W growth on W(110) by thermal ALD with sequential exposures to WF6 and AlH3(N(CH3)3) (doses: 10 Pa for 2 s then 100 Pa for 10 s, with 5 s purges) was studied in a mean-field microkinetic model on optB88-vdW//rev-vdW-DF2 (worse than guessing on published processes) (remark: this model missed its lab check; some by-products' volatility is assumed; saturation is unsure, as dense layers rebuild the surface; no growth of W, with solid AlN favoured; that may be false, as this functional puts deposition too far uphill; the co-reactant alone keeps depositing its own metal; a gap in growth may be false, as a full layer can jam in the model), where its net W growth per cycle (200 °C) equals 0.00 atoms/nm².